First-principles data

compound; symmetry; functional; result
Ba₂Ge₄SnZn₃; #115; r2SCAN meta-GGA; "mean Bader charge (Ba) 1.27 e; mean Bader charge (Zn) 0.09 e; mean Bader charge (Sn) 0.06 e; mean Bader charge (Ge) -0.71 e"
Co₈GaMn₄Si₃; #166; r2SCAN meta-GGA; "mean Bader charge (Mn) 0.60 e; mean Bader charge (Co) -0.38 e; mean Bader charge (Ga) 0.22 e; mean Bader charge (Si) 0.15 e"
AgScSeSrTe₂; #63; r²SCAN+rVV10; "mean Bader charge (Ag) 0.08 e; mean Bader charge (Sr) 1.50 e; mean Bader charge (Sc) 1.74 e; mean Bader charge (Te) -1.09 e; mean Bader charge (Se) -1.13 e"
Ca₂O₇Te₂; #8; r2SCAN meta-GGA; "mean Bader charge (Ca) 1.64 e; mean Bader charge (Te) 2.82 e; mean Bader charge (O) -1.28 e"
Pd9PtZn2; P4/mmm; r2SCAN meta-GGA; "mean Bader charge (Pd) -0.10 e; mean Bader charge (Pt) -0.23 e; mean Bader charge (Zn) 0.58 e"
AgC₃N₂H₆S; #2; r²SCAN+rVV10; "mean Bader charge (Ag) 0.55 e; mean Bader charge (C) 0.30 e; mean Bader charge (N) -1.24 e; mean Bader charge (H) 0.14 e; mean Bader charge (S) 0.16 e"
CoNiSc₂; #38; r2SCAN meta-GGA; "mean Bader charge (Sc) 1.47 e; mean Bader charge (Co) -1.46 e; mean Bader charge (Ni) -1.48 e"
C₁₂H₁₈IN; #4; r²SCAN+rVV10; "mean Bader charge (C) 0.06 e; mean Bader charge (H) 0.06 e; mean Bader charge (N) -1.00 e; mean Bader charge (I) -0.73 e"